Simulation summary

## ZrNiAl-type HfRuP(303̄1) surface
DFT (r2SCAN) results
surface energy σ: 2.07 J m-2

## perovskite SrVO₃(100) surface
DFT (r2SCAN) results
surface energy σ: 1.26 J m-2

## KSi3P3 (space group P2/m), (001) surface
r2SCAN+rVV10 results
surface energy σ: 0.35 J m-2

## ThPd(102) surface (space group Pnma, orthorhombic)
r2SCAN+rVV10 results
surface energy σ: 1.47 J m-2

## LaAu (space group Pm-3m), (110) surface
DFT (PBE) results
surface energy σ: 0.70 J m-2

## Ba₃PN(103) surface (space group Pnma, orthorhombic)
r2SCAN+rVV10 results
surface energy σ: 0.63 J m-2

## SrNi12B6 (space group R-3m), (13-41) surface, no spin
DFT (r2SCAN) results
surface energy σ: 2.18 J m-2

## ThNH (space group P42/mmc), (102) surface
r2SCAN+rVV10 results
surface energy σ: 1.10 J m-2

## ZrSiSe(001) surface (space group P4/nmm, tetragonal)
r2SCAN+rVV10 results
surface energy σ: 0.37 J m-2

## CoRhO3 (space group Pna21), (112) surface, no spin
DFT (r2SCAN) results
remark: may be polar
surface energy σ: 2.10 J m-2

## Ba₃Cu₆Sn₂Sb₄(001) surface (space group I4/mmm, tetragonal), alternative termination
DFT (r2SCAN) results
surface energy σ: 0.78 J m-2

## AcAgSi(101) surface (space group I4₁md, tetragonal)
DFT (r2SCAN) results
surface energy σ: 1.13 J m-2

## Tl2Ta2O7 (space group Fd-3m), (331) surface
DFT (r2SCAN) results
remark: perhaps lowered by a distortion
surface energy σ: 0.95 J m-2

## BaRh₂Ge₂(001) surface (space group I4/mmm, tetragonal), alternative termination
DFT (PBE) results
surface energy σ: 0.80 J m-2

## BP(011̄1) surface (space group P3m1, trigonal)
DFT (r2SCAN) results
surface energy σ: 2.31 J m-2

## ThIr₂H₂(0001) surface (space group P6/mmm, hexagonal)
r2SCAN+rVV10 results
remark: perhaps lowered by a distortion
surface energy σ: 1.86 J m-2

## Li2SrO2 (space group P-3m1), (0001) surface
DFT (r2SCAN) results
surface energy σ: 0.81 J m-2

## LiZn4Po5 (space group I-4), (211) surface
r2SCAN+rVV10 results
surface energy σ: 0.35 J m-2

## Bi₂O₂Se(001) surface (space group I4/mmm, tetragonal)
r2SCAN+rVV10 results
surface energy σ: 0.67 J m-2

## LaCu₂B₂C(112) surface (space group I4/mmm, tetragonal)
DFT (r2SCAN) results
surface energy σ: 1.09 J m-2

## YScNi₂(331) surface (space group Fm3̄m, cubic), without spin polarization
DFT (PBE) results
surface energy σ: 1.27 J m-2

## Lu₃InTe₅(001) surface (space group P2₁/m, monoclinic), alternative termination
r2SCAN+rVV10 results
remark: may be polar
surface energy σ: 0.69 J m-2

## La₂NiRu(111) surface (space group Pm3̄m, cubic), without spin polarization
DFT (r2SCAN) results
surface energy σ: 0.83 J m-2

## Hf2N2S (space group Immm), (001) surface
r2SCAN+rVV10 results
surface energy σ: 1.24 J m-2

## CeNi2Si2 (space group I4/mmm), (112) surface
DFT (r2SCAN) results
surface energy σ: 1.64 J m-2

## Ca₂Pt(101) surface (space group Pnnm, orthorhombic)
DFT (PBE) results
surface energy σ: 0.66 J m-2

## ThNi₂Si₂(103) surface (space group I4/mmm, tetragonal), without spin polarization
DFT (PBE) results
surface energy σ: 1.45 J m-2

## Pt3Si (space group I4/mcm), (112) surface
DFT (r2SCAN) results
surface energy σ: 1.55 J m-2

## BeAl₂O₄(210) surface (space group Fd3̄m, cubic)
DFT (r2SCAN) results
surface energy σ: 2.07 J m-2

## Ba3Ir4Ge4 (space group I-43m), (110) surface, another cut
r2SCAN+rVV10 results
remark: perhaps lowered by a distortion
surface energy σ: 1.09 J m-2

## LaPdGe(0001) surface (space group P6₃/mmc, hexagonal)
DFT (r2SCAN) results
surface energy σ: 1.30 J m-2

## BaMgSi(001) surface (space group P4/nmm, tetragonal)
DFT (PBE) results
surface energy σ: 0.25 J m-2